Calculated properties

lithium nickel nitride Li2NiN [P6/mmm] / derived from PBEsol and from the RPA on formation and cohesion (on PBE's orbitals) / random-phase approximation (RPA) correction to the energy of formation 0.08 eV atom⁻¹
BLu3MoO9 [P6_3] / r2SCAN / total magnetic moment per atom 0.00 μ_B/atom
lithium calcium fluoride Li3CaF5 [Cmcm] / r2SCAN / ρ_calc 2.97 g/cm3 / formation energy ΔE_cp relative to the most competing phases 62 meV atom⁻¹ / atomisation energy per atom 4.71 eV atom⁻¹
Cs2F6Si [P6_3mc] / G0W0 from r²SCAN, before the exciton / calculated G0W0 band gap without excitonic effects 12.03 eV